Crystal; Space group; Case; Theory; Result
W4SSe7; P3m1; +0.8% biaxial strain in the (0001) plane; rev-vdW-DF2; mean atomic volume 21 Å³ per atom
Au₄InBi; No. 187; -; DFT (PBEsol); calculated energy gap 0.0 eV